First-principles data

Compound & Symmetry & Functional & Remark & Result \\
\hline
In$_{4}$NP$_{2}$As & P$\bar{4}$m2, #115 & DFT-r2SCAN & - & mass per unit volume 5.410 g/cm^3; mean nearest-neighbor separation 2.444 Å; length of lattice vector a 4.068 Å; lattice parameter c 11.32 Å; mean distance between the indium site and the 4 closest atoms 2.485 Å \\
Cd$_{5}$In$_{2}$S$_{8}$ & I$\bar{4}$m2, #119 & DFT-r2SCAN & - & mass per unit volume 4.511 g/cm^3; mean nearest-neighbor separation 2.494 Å; length of lattice vector a 8.222 Å; lattice parameter c 11.42 Å; avg. distance from Cd to its 4 NNs 2.549 Å \\
ordered SnS$_{0.6}$Te$_{0.4}$ & C2/m, #12 & DFT-r2SCAN & - & mass per unit volume 5.654 g/cm^3; mean nearest-neighbor separation 2.832 Å; length of lattice vector a 13.91 Å; unit-cell parameter b 4.249 Å; lattice parameter c 10.76 Å; conventional-cell β 119.3 deg \\
PtB$_{2}$O$_{4}$ & C2/c, #15 & DFT-r2SCAN & - & mass per unit volume 7.393 g/cm^3; mean nearest-neighbor separation 1.531 Å; length of lattice vector a 9.765 Å; unit-cell parameter b 6.054 Å; lattice parameter c 4.348 Å; conventional-cell β 101.1 deg \\
MgZnIn2F6 & Fm-3m & DFT-r2SCAN & - & mass per unit volume 5.244 g/cm^3; mean nearest-neighbor separation 2.204 Å; length of lattice vector a 8.188 Å; mean distance between the indium site and the 12 closest atoms 2.895 Å \\
Ta$_{4}$AuIn$_{3}$ & P4/mmm, #123 & DFT-r2SCAN & - & mass per unit volume 13.96 g/cm^3; mean nearest-neighbor separation 2.918 Å; length of lattice vector a 2.926 Å; lattice parameter c 17.58 Å; mean distance between the tantalum site and the 12 closest atoms 2.988 Å \\
FeZn$_{5}$ & R32, #155 & DFT-r2SCAN & not the ground state & mass per unit volume 7.775 g/cm^3; mean nearest-neighbor separation 2.651 Å; length of lattice vector a 4.663 Å; lattice parameter c 13.02 Å; mean distance between the iron site and the 12 closest atoms 2.673 Å \\
Hf$_{2}$TaW$_{2}$N$_{5}$ & P3m1, #156 & DFT-r2SCAN & - & mass per unit volume 14.82 g/cm^3; mean nearest-neighbor separation 2.199 Å; length of lattice vector a 2.961 Å; lattice parameter c 14.39 Å; mean distance between the hafnium site and the 6 closest atoms 2.291 Å \\